r2SCAN predicts that wurtzite AlN with 66.7% Ga on the cation sublattice (zero stress, one Ga32Al16N48 special quasirandom structure (SQS)) (remark: the same calculation in r2SCAN+rVV10 missed its lab check) has an optical permittivity perpendicular to c of 4.92 and an optical permittivity along c of 5.08.
HSE06 gives wurtzite ZnO with 25% Ca on the cation sublattice (zero stress, one Zn36Ca12O48 special quasirandom structure (SQS)) (remark: the same calculation in r2SCAN+rVV10 missed its lab check) an optical permittivity perpendicular to c of 3.51 and an optical permittivity along c of 3.53.
r2SCAN+rVV10 predicts that Zn0.67Mg0.33O (wurtzite), Ti content 2.08% of cation sites, compensating cation vacancies 2.08% of cation sites (zero stress, one Zn30Mg16TiO48 special quasirandom structure (SQS)) (remark: this method missed its lab check) has an optical permittivity perpendicular to c of 3.64 and an optical permittivity along c of 3.72.
PBEsol predicts that wurtzite Al0.75Sc0.25N with Ca on 2.08% of the cation sites and Hf on 2.08% of the cation sites (stress-free, one quasi-random Al34Sc12HfCaN48 cell) (remark: the same calculation in r2SCAN+rVV10 missed its lab check) has an optical permittivity perpendicular to c of 5.30 and an optical permittivity along c of 5.57.
LDA gives wurtzite ZnO with 25% Cd on the cation sublattice (zero stress, one Zn36Cd12O48 special quasirandom structure (SQS)) (remark: the same calculation in r2SCAN+rVV10 missed its lab check; the gap is narrow, which makes responses unsure) an optical permittivity perpendicular to c of 6.52 and an optical permittivity along c of 6.30.
r2SCAN+rVV10 gives wurtzite GaN with Be on 12.5% of the cation sites and compensating vacancies on 4.17% of the N sites (zero stress, one Ga42Be6N46 special quasirandom structure (SQS)) (remark: this method missed its lab check) an optical permittivity perpendicular to c of 5.33 and an optical permittivity along c of 5.46.
PBEsol predicts that wurtzite-structure GaN containing 8.33 at.% lithium and 8.33 at.% phosphorus relative to total cations (zero stress, one Ga40Li4P4N48 special quasirandom structure (SQS)) (remark: the same calculation in r2SCAN+rVV10 missed its lab check) has an optical permittivity perpendicular to c of 5.92 and an optical permittivity along c of 6.17.
r2SCAN gives wurtzite Al0.67Sc0.33N with 16.7% La on the cation sublattice (zero stress, one Al24Sc16La8N48 special quasirandom structure (SQS)) (remark: the same calculation in r2SCAN+rVV10 missed its lab check) an optical permittivity perpendicular to c of 5.80 and an optical permittivity along c of 5.91.
r2SCAN+rVV10 predicts that wurtzite Al0.75Sc0.25N with 16.7% La on the cation sublattice ((0001) film, ε_xx = ε_yy = -3%, single SQS cell (Al28Sc12La8N48)) (remark: this method missed its lab check) has an optical permittivity perpendicular to c of 5.73 and an optical permittivity along c of 5.86.
r2SCAN+rVV10 gives wurtzite-structure GaN containing 8.33 at.% zinc and 8.33 at.% titanium relative to total cations (zero stress, one Ga40Zn4Ti4N48 special quasirandom structure (SQS)) (remark: this method missed its lab check) an optical permittivity perpendicular to c of 5.76 and an optical permittivity along c of 6.08.
r2SCAN+rVV10 gives AlN (wurtzite), O content 6.25% of anion sites, compensating cation vacancies 2.08% of cation sites ((0001) film under -3% biaxial epitaxial strain, Al47N45O3 cell) (remark: this method missed its lab check) an optical permittivity perpendicular to c of 4.03 and an optical permittivity along c of 4.28.
LDA gives wurtzite Al0.67Sc0.33N with 8.33% B on the cation sublattice ((0001) film, ε_xx = ε_yy = 0%, single SQS cell (Al28Sc16B4N48)) (remark: the same calculation in r2SCAN+rVV10 missed its lab check) an optical permittivity perpendicular to c of 5.56 and an optical permittivity along c of 5.86.
r2SCAN+rVV10 predicts that wurtzite GaN with Mg on 25% of the cation sites and Nb on 12.5% of the cation sites (stress-free, one quasi-random Ga30Mg12Nb6N48 cell) (remark: this method missed its lab check) has an optical permittivity perpendicular to c of 5.73 and an optical permittivity along c of 5.99.
PBEsol predicts that wurtzite GaN with Yb on 16.7% of the cation sites (stress-free, one quasi-random Ga40Yb8N48 cell) (remark: the same calculation in r2SCAN+rVV10 missed its lab check) has an optical permittivity perpendicular to c of 6.15 and an optical permittivity along c of 6.31.
r2SCAN gives wurtzite GaN with 50% Sc on the cation sublattice ((0001) film, ε_xx = ε_yy = -2%, single SQS cell (Ga24Sc24N48)) (remark: the same calculation in r2SCAN+rVV10 missed its lab check) an optical permittivity perpendicular to c of 5.80 and an optical permittivity along c of 6.01.
HSE06 predicts that wurtzite-structure GaN containing 25 at.% zinc and 25 at.% titanium relative to total cations (zero stress, one Ga24Zn12Ti12N48 special quasirandom structure (SQS)) (remark: the same calculation in r2SCAN+rVV10 missed its lab check) has an optical permittivity perpendicular to c of 5.87 and an optical permittivity along c of 6.02.